Computed values

Q: What does r²SCAN give for a neutral Al monovacancy in tetragonal AlSnTi₂ (P4/mmm) (supercell size: 32 atoms, reference: pure elements)?
A: The formation energy is 1.85 eV.

Task: estimate the MACE-MPA-0 (machine-learned potential) result for a neutral O self-interstitial in rhombohedral Ba₃O₆Sb (R-3) (supercell size: 30 atoms, reference: pure elements).
Answer: formation energy 0.01 eV

Task: estimate the OFR2 result for a neutral Pb monovacancy (site 4 of 4) in tetragonal Pb₄SeSnTe₄ (I4mm) (supercell size: 30 atoms, reference: pure elements) (remark: doubtful: it includes the strain energy of another functional's geometry).
Answer: formation energy 2.06 eV

Task: estimate the PBEsol result for a neutral Mg-on-In antisite in trigonal In₂Mg₃Pd₄ (P-3m1) (supercell size: 36 atoms, reference: pure elements).
Answer: formation energy -0.02 eV

Q: What does PET-OMat-S+D3(BJ) (machine-learned potential) give for a neutral As monovacancy in triclinic AsBiO₅Sr (P-1) (supercell size: 32 atoms, reference: pure elements)?
A: The formation energy is 7.46 eV.

Task: estimate the LDA result for a neutral Pb vacancy (site 6 of 7) in Pb7S3SeTe3 (Cm) (42-atom cell, from the pure elements) (remark: doubtful: it includes the strain energy of another functional's geometry).
Answer: formation energy 2.37 eV

Q: What does SevenNet-0 (machine-learned potential) give for a neutral Ti-on-Ir antisite in tetragonal Co₂Ir₂TiZn₂Zr (P-4m2) (supercell size: 32 atoms, reference: pure elements)?
A: The formation energy is 1.58 eV.

Q: What does SevenNet-0 (machine-learned potential) give for a neutral vanadium monovacancy in triclinic AlC₄TiV₂ (P-1) (supercell size: 32 atoms, reference: pure elements)?
A: The formation energy is 4.99 eV.

Task: estimate the r²SCAN+rVV10 result for a neutral In-on-Sn antisite in orthorhombic InNi₈Sn₂ (Immm) (supercell size: 33 atoms, reference: pure elements).
Answer: formation energy 0.41 eV

Task: estimate the PBEsol result for a neutral S monovacancy (next to 1 Ta and 2 W) in a sheet of S₈SnTaW₂ (supercell size: 36 atoms, reference: pure elements).
Answer: formation energy 3.03 eV

Task: estimate the MACE-MPA-0 (machine-learned potential) result for a neutral W vacancy (next to 4 Ta, 3 Ti and 1 W) in TiTaW2 (P-3m1) (36-atom cell, from the pure elements).
Answer: formation energy 2.93 eV

Q: What does r²SCAN+rVV10 give for a neutral In monovacancy in tetragonal GaIn₄P₅ (I-4) (supercell size: 30 atoms, reference: pure elements) (remark: doubtful: it includes the strain energy of another functional's geometry)?
A: The formation energy is 4.78 eV.

Q: What does PBEsol give for a neutral Sb-on-In antisite (site 2 of 4) in In6AsSb5 (Amm2) (24-atom cell, from the pure elements)?
A: The formation energy is 0.31 eV.

Task: estimate the PBEsol result for a neutral Sr self-interstitial in orthorhombic F₆Pb₂Sr (Immm) (supercell size: 36 atoms, reference: pure elements).
Answer: formation energy -0.76 eV

Q: What does PBEsol give for a neutral Zr vacancy in a sheet of ZrTiI4 (36-atom cell, from the pure elements)?
A: The formation energy is 1.44 eV.

Q: What does SevenNet-l3i5 (machine-learned potential) give for a neutral As vacancy (site 1 of 2) in TaNb5As2P4 (Cm) (36-atom cell, from the pure elements)?
A: The formation energy is 2.93 eV.